Simulation summary

| compound | space group | system | functional | ⟨d(Si–O)⟩ over 4 O neighbors of the defect Si [Å] |
|---|---|---|---|---|
| bixbyite In2O3 | #206 | complex of indium-site gallium and indium-site silicon, charge state +1, C1 symmetry | RPBE at r2SCAN's lattice | 1.707 |